First-principles data

1. loss of one H atom from adsorbed CH$_{3}$NHCH$_{2}$ to the Ru(10$\bar{1}$1) surface, leaving CH$_{3}$NHCH* and H*: harmonic transition-state theory on rev-vdW-DF2 (remark: this method missed its lab check on barriers) log10 of the forward rate constant in s⁻¹ at 200 °C 10.4, log10 of the forward rate constant in s⁻¹ at 300 °C 10.9, log10 of the forward rate constant in s⁻¹ at 400 °C 11.3, log10(k$_{rev}$/s⁻¹) at 300 °C, per site at unit coverages 7.0
2. loss of one O atom from adsorbed CCO to the Mo(321) surface, leaving C2* and O*: harmonic transition-state theory on optB88-vdW//rev-vdW-DF2 (remark: the same calculation in rev-vdW-DF2 missed its lab check on barriers) log10 of the forward rate constant in s⁻¹ at 200 °C 10.4, log10 of the forward rate constant in s⁻¹ at 300 °C 10.8, log10 of the forward rate constant in s⁻¹ at 400 °C 11.1, log10(k$_{rev}$/s⁻¹) at 300 °C, per site at unit coverages -3.8
3. reaction Ir(EtCp)(chd)* + O* → Ir(cyclo[CH2CHCHCHCHCH])(EtCp)* + OH* on Ir(111) precovered with 7.4 O per nm², 1.61 nm² cell, chd: 1,3-cyclohexadiene: harmonic transition-state theory on RPBE//rev-vdW-DF2 (remark: includes a transfer of charge that depends on the cell, and is probably overstated; an adsorbed state may be short-lived; the barrier may be too high, as the path starts above the reactants' lowest state; may be too fast, as any rise to the separated fragments isn't counted) log10 k$_{fwd}$ (s⁻¹ per site, unit coverages) at 200 °C 4.9, log10 k$_{fwd}$ (s⁻¹ per site, unit coverages) at 300 °C 6.3, log10 k$_{fwd}$ (s⁻¹ per site, unit coverages) at 400 °C 7.3
4. loss of one Cl atom from adsorbed Al(CH$_{3}$)Cl$_{2}$ to the Rh(211) surface, leaving Al(CH$_{3}$)Cl* and Cl*: harmonic transition-state theory on rev-vdW-DF2 (remark: this method missed its lab check on barriers) log10 of the forward rate constant in s⁻¹ at 200 °C 11.8, log10 of the forward rate constant in s⁻¹ at 300 °C 11.9, log10 of the forward rate constant in s⁻¹ at 400 °C 12.0, log10(k$_{rev}$/s⁻¹) at 300 °C, per site at unit coverages 8.5, log10 of the probability of reaction per surface impingement from the gas at 300 °C 0.0